At the r²SCAN level, I3 Ni1 (P321) (remark: doubtful: it includes the strain energy of another functional's geometry) shows a ΔHf of -0.14 eV per atom.

According to HSE06, Fe5Rh (C2/m) (remark: doubtful: it includes the strain energy of another functional's geometry) has a ΔHf of -0.20 eV per atom.

At the MACE-MPA-0 (machine-learned potential) level, Cu1 Pd2 Ta1 (P4/mmm) shows a ΔHf of -0.27 eV per atom.

According to PET-MAD-S 1.6 (machine-learned potential), Ga2 Pd1 Y1 (Cmcm) has a ΔHf of -0.88 eV per atom.

According to r²SCAN, C1 S1 Sc6 Zn2 (C2/m) has a ΔHf of -0.77 eV per atom.

At the PBEsol level, C1 Si2 Sn1 (Fmm2) shows a ΔHf of 0.40 eV per atom.

At the PBEsol level, Al1 O4 Os1 (P21/c) (remark: doubtful) shows a ΔHf of -1.87 eV per atom.

At the LDA level, Mo3VTeSSe6 (Pm) (remark: doubtful: it includes the strain energy of another functional's geometry) shows a ΔHf of -0.70 eV per atom.

According to r²SCAN, Ni3 Ru4 (C2/m) has a ΔHf of 0.11 eV per atom.

At the PBEsol level, Ag1 Cu3 Fr3 Rb1 (Fmmm) shows a ΔHf of 0.55 eV per atom.

At the SevenNet-0 (machine-learned potential) level, Bi1 La1 O2 Te1 (P21/m) shows a ΔHf of -1.98 eV per atom.

At the PBEsol level, Ca2 Cu9 Sc1 (C2/m) shows a ΔHf of -0.11 eV per atom.

At the PET-OMAD-S (machine-learned potential) level, Mo1 Nb1 W4 (C2/m) shows a ΔHf of -0.04 eV per atom.

At the SevenNet-0 (machine-learned potential) level, Cu1 S1 Sb1 (Pnma) shows a ΔHf of -0.17 eV per atom.

At the r²SCAN level, Ca3 Mg4 Sr1 (P4/mmm) shows a ΔHf of -0.06 eV per atom.

According to LDA, Ba4 Ga6 Pb1 Pt4 Sn1 (P1) (remark: doubtful: it includes the strain energy of another functional's geometry) has a ΔHf of -0.71 eV per atom.